1. InAs (F-43m) with Zn replacing 3.12% of the In atoms (5.6×10²⁰ cm⁻³), ordered neutral dopants, r2SCAN+rVV10 lattice parameters of the pristine host, spin-orbit coupling neglected: LAK on r2SCAN geometries (remark: not checked against measurements) doping-induced valence band edge shift (aligned at the host cores) 0.057 eV, spectral weight retained by the valence band edge 99 %, Zn character at the top of the valence band 1.4 %, CBM shift upon doping, with host-core alignment 0.050 eV, Bloch spectral weight of the CB edge 100 %, CBM weight on Zn 1.2 %
2. InAs (F-43m) with O replacing 1.56% of the As atoms (2.8×10²⁰ cm⁻³), ordered neutral dopants, r2SCAN+rVV10 lattice parameters of the pristine host, spin-orbit coupling neglected: r2SCAN (remark: not checked against measurements; its carriers are neither clearly free nor bound) doping-induced valence band edge shift (aligned at the host cores) -0.028 eV, spectral weight retained by the valence band edge 95 %, O character at the top of the valence band 0.4 %
3. P-doped 3C-SiC (F-43m) with 3.12% of the C sites substituted (1.5×10²¹ cm⁻³), without spin-orbit coupling, periodic arrangement of neutral dopant atoms, undoped bulk r2SCAN cell dimensions: r2SCAN (remark: not checked against measurements) doping-induced valence band edge shift (aligned at the host cores) -0.010 eV, spectral weight retained by the valence band edge 97 %, P character at the top of the valence band 4.5 %, CBM shift upon doping, with host-core alignment -0.110 eV, Bloch spectral weight of the CB edge 99 %, CBM weight on P 3.0 %
4. F-substituted ZnO (P63mc, O-site dopant fraction 2.78%, dopant concentration 1.2×10²¹ cm⁻³), without spin-orbit coupling, periodic arrangement of neutral dopant atoms, undoped bulk r2SCAN cell dimensions: TASK on r2SCAN geometries (remark: not checked against measurements) doping-induced valence band edge shift (aligned at the host cores) -0.014 eV, spectral weight retained by the valence band edge 92 %, F character at the top of the valence band 0.1 %, CBM shift upon doping, with host-core alignment -0.111 eV, Bloch spectral weight of the CB edge 99 %, CBM weight on F 0.6 %
5. β-phase Ga2O3 (C2/m) at a doping level of 1.6×10²¹ cm⁻³ (Nb substituting for 4.17% of the Ga atoms), periodically repeated neutral dopants, site with 6 O neighbors and point symmetry m, r2SCAN lattice constants of the pristine host, no SOC: HSE06 on r2SCAN geometries (remark: not checked against measurements; dopant states pin the Fermi level, so the carrier count is an estimate) doping-induced valence band edge shift (aligned at the host cores) -0.011 eV, spectral weight retained by the valence band edge 96 %, Nb character at the top of the valence band 0.1 %, minority-spin VBM minus majority-spin VBM 0.016 eV, CBM shift upon doping, with host-core alignment 0.150 eV, Bloch spectral weight of the CB edge 86 %
6. GaAs (F-43m) with Cd replacing 1.56% of the Ga atoms (3.4×10²⁰ cm⁻³), without spin-orbit coupling, periodic arrangement of neutral dopant atoms, undoped bulk r2SCAN cell dimensions: TASK on r2SCAN geometries (remark: not checked against measurements) doping-induced valence band edge shift (aligned at the host cores) 0.080 eV, spectral weight retained by the valence band edge 91 %, Cd character at the top of the valence band 2.5 %, CBM shift upon doping, with host-core alignment 0.027 eV, Bloch spectral weight of the CB edge 97 %, CBM weight on Cd 0.1 %
7. InAs (F-43m) with Mg replacing 3.7% of the In atoms (6.6×10²⁰ cm⁻³), ordered neutral dopants, r2SCAN+rVV10 lattice parameters of the pristine host, spin-orbit coupling neglected: TASK on r2SCAN geometries (remark: not checked against measurements) doping-induced valence band edge shift (aligned at the host cores) 0.031 eV, spectral weight retained by the valence band edge 99 %, Mg character at the top of the valence band 0.3 %, CBM shift upon doping, with host-core alignment 0.117 eV, Bloch spectral weight of the CB edge 96 %, CBM weight on Mg 0.3 %
8. Ge (Fd-3m) with Sb on 1.56% of the Ge sites (6.8×10²⁰ cm⁻³), periodic array of neutral dopants, at the undoped r2SCAN lattice, no spin-orbit coupling, conduction band edge taken at L: LAK on r2SCAN geometries (remark: not checked against measurements) doping-induced valence band edge shift (aligned at the host cores) -0.051 eV, spectral weight retained by the valence band edge 100 %, Sb character at the top of the valence band 2.2 %, CBM shift upon doping, with host-core alignment -0.059 eV, Bloch spectral weight of the CB edge 99 %, CBM weight on Sb 2.8 %
9. Si3Ge (space group P-4m2) in which Ga replaces 2.08% of the Ge atoms (2.5×10²⁰ cm⁻³), chemically ordered alloy, periodic neutral impurities, r2SCAN lattice of the undoped host, spin-orbit coupling neglected: r2SCAN (remark: not checked against measurements) doping-induced valence band edge shift (aligned at the host cores) 0.056 eV, spectral weight retained by the valence band edge 93 %, Ga character at the top of the valence band 2.7 %, CBM shift upon doping, with host-core alignment 0.023 eV, Bloch spectral weight of the CB edge 99 %, CBM weight on Ga 0.6 %
10. InAs (F-43m) with Zn replacing 3.7% of the In atoms (6.6×10²⁰ cm⁻³), ordered neutral dopants, r2SCAN+rVV10 lattice parameters of the pristine host, spin-orbit coupling neglected: LAK on r2SCAN geometries (remark: not checked against measurements) doping-induced valence band edge shift (aligned at the host cores) 0.064 eV, spectral weight retained by the valence band edge 98 %, Zn character at the top of the valence band 1.7 %, CBM shift upon doping, with host-core alignment 0.056 eV, Bloch spectral weight of the CB edge 100 %, CBM weight on Zn 1.3 %
11. SiGe (F-43m) with C replacing 3.7% of the Si atoms (8.7×10²⁰ cm⁻³), chemically ordered alloy, periodic neutral impurities, r2SCAN lattice of the undoped host, spin-orbit coupling neglected: LAK on r2SCAN geometries (remark: not checked against measurements) doping-induced valence band edge shift (aligned at the host cores) -0.004 eV, spectral weight retained by the valence band edge 97 %, C character at the top of the valence band 1.4 %
12. Si3Ge (P-4m2) at a substitutional As doping level of 1.5×10²¹/cm³ (12.5% of Ge positions), chemically ordered alloy, periodic neutral impurities, r2SCAN lattice of the undoped host, spin-orbit coupling neglected: HSE06 on r2SCAN geometries (remark: not checked against measurements) doping-induced valence band edge shift (aligned at the host cores) -0.107 eV, spectral weight retained by the valence band edge 98 %, As character at the top of the valence band 2.8 %, CBM shift upon doping, with host-core alignment -0.267 eV, Bloch spectral weight of the CB edge 91 %, CBM weight on As 9.9 %
13. tetragonal SnO2 (P42/mnm) with 4.17% of the Sn atoms replaced by Nb (1.1×10²¹ cm⁻³), without spin-orbit coupling, periodic arrangement of neutral dopant atoms, undoped bulk r2SCAN cell dimensions: TASK on r2SCAN geometries (remark: not checked against measurements; dopant states pin the Fermi level, so the carrier count is an estimate) doping-induced valence band edge shift (aligned at the host cores) -0.007 eV, spectral weight retained by the valence band edge 100 %, Nb character at the top of the valence band 0.0 %, minority-spin VBM minus majority-spin VBM -0.007 eV, CBM shift upon doping, with host-core alignment 0.145 eV, Bloch spectral weight of the CB edge 91 %
14. SnO2 (tetragonal, P42/mnm) with 1.56% F occupancy of the O site (8.6×10²⁰ cm⁻³), without spin-orbit coupling, periodic arrangement of neutral dopant atoms, undoped bulk r2SCAN cell dimensions: r2SCAN (remark: not checked against measurements) doping-induced valence band edge shift (aligned at the host cores) -0.031 eV, spectral weight retained by the valence band edge 97 %, F character at the top of the valence band 0.1 %, CBM shift upon doping, with host-core alignment -0.082 eV, Bloch spectral weight of the CB edge 99 %, CBM weight on F 0.4 %
15. GaAs (F-43m) with Te replacing 3.7% of the As atoms (8.1×10²⁰ cm⁻³), without spin-orbit coupling, periodic arrangement of neutral dopant atoms, undoped bulk r2SCAN cell dimensions: r2SCAN (remark: not checked against measurements) doping-induced valence band edge shift (aligned at the host cores) -0.062 eV, spectral weight retained by the valence band edge 99 %, Te character at the top of the valence band 3.2 %, CBM shift upon doping, with host-core alignment -0.027 eV, Bloch spectral weight of the CB edge 98 %, CBM weight on Te 0.9 %
16. Si3Ge (space group P-4m2) in which Sb replaces 6.25% of the Ge atoms (7.5×10²⁰ cm⁻³), chemically ordered alloy, periodic neutral impurities, r2SCAN lattice of the undoped host, spin-orbit coupling neglected: TASK on r2SCAN geometries (remark: not checked against measurements) doping-induced valence band edge shift (aligned at the host cores) -0.047 eV, spectral weight retained by the valence band edge 100 %, Sb character at the top of the valence band 2.7 %, CBM shift upon doping, with host-core alignment -0.148 eV, Bloch spectral weight of the CB edge 96 %, CBM weight on Sb 5.8 %
17. Si3Ge (P-4m2) with 12.5% of the Ge atoms replaced by P (1.5×10²¹ cm⁻³), chemically ordered alloy, periodic neutral impurities, r2SCAN lattice of the undoped host, spin-orbit coupling neglected: r2SCAN (remark: not checked against measurements) doping-induced valence band edge shift (aligned at the host cores) -0.116 eV, spectral weight retained by the valence band edge 96 %, P character at the top of the valence band 2.4 %, CBM shift upon doping, with host-core alignment -0.136 eV, Bloch spectral weight of the CB edge 96 %, CBM weight on P 8.5 %
18. InGaZnO4 (R3m) with Tl on 11.1% of the Ga sites (1.4×10²¹ cm⁻³), crystal with Ga and Zn in separate layers, periodic array of neutral dopants, at the undoped r2SCAN lattice, no spin-orbit coupling: TASK on r2SCAN geometries (remark: not checked against measurements) doping-induced valence band edge shift (aligned at the host cores) 0.031 eV, spectral weight retained by the valence band edge 96 %, Tl character at the top of the valence band 0.1 %, CBM shift upon doping, with host-core alignment -0.289 eV, Bloch spectral weight of the CB edge 92 %, CBM weight on Tl 14 %
19. crystalline SiGe (F-43m) containing 6.25 C_Ge impurities per hundred Ge sites (1.5×10²¹ cm⁻³), chemically ordered alloy, periodic neutral impurities, r2SCAN lattice of the undoped host, spin-orbit coupling neglected: HSE06 on r2SCAN geometries (remark: not checked against measurements) doping-induced valence band edge shift (aligned at the host cores) -0.029 eV, spectral weight retained by the valence band edge 92 %, C character at the top of the valence band 2.3 %, CBM shift upon doping, with host-core alignment -0.038 eV, Bloch spectral weight of the CB edge 94 %, CBM weight on C 1.8 %
20. rhombohedral InGaZnO4 (R3m) with H substituting for 2.78% of the O (1.4×10²¹ dopants per cm³), crystal with Ga and Zn in separate layers, periodic array of neutral dopants, site beside 1 Ga and 3 Zn, at the undoped r2SCAN lattice, site symmetry m, no spin-orbit coupling: LAK on r2SCAN geometries (remark: not checked against measurements) doping-induced valence band edge shift (aligned at the host cores) -0.128 eV, spectral weight retained by the valence band edge 79 %, H character at the top of the valence band 0.0 %, CBM shift upon doping, with host-core alignment 0.174 eV, Bloch spectral weight of the CB edge 92 %, CBM weight on H 2.1 %
21. heavily nitrogen-doped 4H-SiC (P6_3mc) with 0.781% carbon-site substitution (3.8×10²⁰ cm⁻³), periodically repeated neutral dopants, h site coordinated by 4 Si, r2SCAN lattice constants of the pristine host, site symmetry 3m, no SOC: TASK on r2SCAN geometries (remark: not checked against measurements; another form is close in energy, and other methods may prefer it) doping-induced valence band edge shift (aligned at the host cores) -0.017 eV, spectral weight retained by the valence band edge 99 %, N character at the top of the valence band 0.1 %, CBM shift upon doping, with host-core alignment -0.031 eV, Bloch spectral weight of the CB edge 96 %, CBM weight on N 0.4 %
22. 4H-SiC (P63mc) doped with germanium to 1.0×10²¹ cm⁻³ (2.08% of the carbon sites), neutral dopants periodically arranged on quasi-cubic sites (4 Si neighbors, symmetry 3m), undoped lattice constants from r2SCAN, SOC omitted: TASK on r2SCAN geometries (remark: not checked against measurements; another form is close in energy, and other methods may prefer it) doping-induced valence band edge shift (aligned at the host cores) 0.362 eV, spectral weight retained by the valence band edge 53 %, Ge character at the top of the valence band 19 %, CBM shift upon doping, with host-core alignment 0.015 eV, Bloch spectral weight of the CB edge 98 %, CBM weight on Ge 1.5 %
23. hydrogen-doped β-Ga2O3 (C2/m) at a doping level of 9.5×10²⁰ cm⁻³ (1.67% of the oxygen sites), ordered array of neutral impurities, 3 nearest-neighbor Ga of which 1 tetrahedral, pure host's r2SCAN lattice, local symmetry C_s, spin-orbit coupling neglected: LAK on r2SCAN geometries (remark: not checked against measurements; another form is close in energy, and other methods may prefer it) doping-induced valence band edge shift (aligned at the host cores) -0.026 eV, spectral weight retained by the valence band edge 93 %, H character at the top of the valence band 0.1 %, CBM shift upon doping, with host-core alignment 0.097 eV, Bloch spectral weight of the CB edge 96 %, CBM weight on H 1.1 %
24. 4H-SiC (P63mc) with Sb on 1.56% of the Si sites (7.6×10²⁰ cm⁻³), periodic array of neutral dopants, site beside 4 C (hexagonal), at the undoped r2SCAN lattice, site symmetry 3m, no spin-orbit coupling: r2SCAN (remark: not checked against measurements; another form is close in energy, and other methods may prefer it) doping-induced valence band edge shift (aligned at the host cores) -0.029 eV, spectral weight retained by the valence band edge 99 %, Sb character at the top of the valence band 0.5 %, CBM shift upon doping, with host-core alignment -0.059 eV, Bloch spectral weight of the CB edge 97 %, CBM weight on Sb 6.2 %
25. 4H-SiC (P63mc) doped with tellurium to 1.3×10²¹ cm⁻³ (2.78% of the silicon sites), r2SCAN cell dimensions of the dopant-free crystal, periodic neutral dopants, k site 4-fold coordinated by C, local point group m, spin-orbit effects excluded: TASK on r2SCAN geometries (remark: not checked against measurements; another form is close in energy, and other methods may prefer it) doping-induced valence band edge shift (aligned at the host cores) -0.049 eV, spectral weight retained by the valence band edge 97 %, Te character at the top of the valence band 0.8 %
26. Sb-doped 3C-SiC (F-43m) with 3.12% of the C sites substituted (1.5×10²¹ cm⁻³), without spin-orbit coupling, periodic arrangement of neutral dopant atoms, undoped bulk r2SCAN cell dimensions: HSE06 on r2SCAN geometries (remark: not checked against measurements) doping-induced valence band edge shift (aligned at the host cores) 0.434 eV, spectral weight retained by the valence band edge 52 %, Sb character at the top of the valence band 28 %, CBM shift upon doping, with host-core alignment -0.155 eV, Bloch spectral weight of the CB edge 97 %, CBM weight on Sb 4.6 %
27. rhombohedral InGaZnO4 (R3m) with Zr substituting for 11.1% of the Ga (1.4×10²¹ dopants per cm³), crystal with separate Ga and Zn layers, neutral dopants in a periodic supercell, undoped r2SCAN lattice parameters, without SOC: TASK on r2SCAN geometries (remark: not checked against measurements) doping-induced valence band edge shift (aligned at the host cores) -0.064 eV, spectral weight retained by the valence band edge 96 %, Zr character at the top of the valence band 0.2 %, CBM shift upon doping, with host-core alignment 0.022 eV, Bloch spectral weight of the CB edge 96 %, CBM weight on Zr 0.8 %
28. N-substituted 2H-WS2 (P63/mmc, 2.08% of S replaced, N_N = 7.7×10²⁰ cm⁻³), layered bulk crystal, periodic neutral dopants, pristine r2SCAN+rVV10 cell, no SOC: TASK on r2SCAN+rVV10 geometries (remark: not checked against measurements) doping-induced valence band edge shift (aligned at the host cores) 0.186 eV, spectral weight retained by the valence band edge 82 %, N character at the top of the valence band 5.1 %, CBM shift upon doping, with host-core alignment 0.062 eV, Bloch spectral weight of the CB edge 94 %, CBM weight on N 0.3 %
29. c-Ge (Fd-3m) at a substitutional Sn doping level of 3.4×10²⁰ cm⁻³ (atomic fraction 0.781%), neutral dopants arranged periodically, fixed undoped r2SCAN cell, without spin-orbit interaction, E_c evaluated at L: LAK on r2SCAN geometries (remark: not checked against measurements) doping-induced valence band edge shift (aligned at the host cores) 0.012 eV, spectral weight retained by the valence band edge 99 %, Sn character at the top of the valence band 1.4 %, CBM shift upon doping, with host-core alignment 0.008 eV, Bloch spectral weight of the CB edge 99 %, CBM weight on Sn 0.3 %
30. InGaZnO4 (R3m) with Al on 11.1% of the Ga sites (1.4×10²¹ cm⁻³), crystal with Ga and Zn in separate layers, periodic array of neutral dopants, at the undoped r2SCAN lattice, no spin-orbit coupling: r2SCAN (remark: not checked against measurements) doping-induced valence band edge shift (aligned at the host cores) -0.003 eV, spectral weight retained by the valence band edge 99 %, Al character at the top of the valence band 0.1 %, CBM shift upon doping, with host-core alignment 0.051 eV, Bloch spectral weight of the CB edge 100 %, CBM weight on Al 1.0 %
31. rhombohedral InGaZnO4 (R3m) with Ge substituting for 11.1% of the In (1.4×10²¹ dopants per cm³), crystal with separate Ga and Zn layers, neutral dopants in a periodic supercell, undoped r2SCAN lattice parameters, without SOC: r2SCAN (remark: not checked against measurements) doping-induced valence band edge shift (aligned at the host cores) 0.015 eV, spectral weight retained by the valence band edge 98 %, Ge character at the top of the valence band 0.0 %, CBM shift upon doping, with host-core alignment -0.168 eV, Bloch spectral weight of the CB edge 97 %, CBM weight on Ge 3.8 %
32. 4H-SiC (P63mc) doped with boron to 1.0×10²¹ cm⁻³ (2.08% of the carbon sites), neutral dopants periodically arranged on quasi-cubic sites (4 Si neighbors, symmetry 3m), undoped lattice constants from r2SCAN, SOC omitted: LAK on r2SCAN geometries (remark: not checked against measurements; another form is close in energy, and other methods may prefer it) doping-induced valence band edge shift (aligned at the host cores) 0.217 eV, spectral weight retained by the valence band edge 74 %, B character at the top of the valence band 11 %, minority-spin VBM minus majority-spin VBM 0.039 eV, CBM shift upon doping, with host-core alignment 0.068 eV, Bloch spectral weight of the CB edge 99 %